Simulation summary

transition-state theory on rev-vdW-DF2//r2SCAN+rVV10 predicts that the reaction O-H* + MoOCl4 → O-MoCl4(OH)* on amorphous SiO2 with 4.1 OH per nm² (1.45 nm² cell, gas at 10 Pa) (remark: this method missed its lab check on sticking probabilities; one patch of a glass that a learned potential made; the slab has a lower form; with estimated vibrations) has a lg(k/s⁻¹) for the reaction starting from the adsorbed state, 250 °C of 6.6.
transition-state theory on rev-vdW-DF2//r2SCAN+rVV10 gives the reaction N-H* + MoCp2H2 → N-MoH2(C5H5)* + CpH (MoCp2H2 = bis(cyclopentadienyl)dihydridomolybdenum) at a full inhibitor layer of acetylacetone (enol) (bound by Hacac + NH2* → C5H7O2* + NH3; 3.4 per nm²) on amorphous Si3N4 with surface densities of 4.3 NH2 and 4.3 NH per nm² (1.16 nm² surface unit cell, gas-phase pressure of 10 Pa) (remark: not checked against measurements; a structure isn't fully relaxed; from a constrained structure, not a true saddle; its edge-sharing tetrahedra may be unusually reactive; one patch of a glass that a learned potential made; the slab has a lower form; with estimated vibrations) a lg(k/s⁻¹) for the reaction starting from the adsorbed state, 250 °C of -62.6.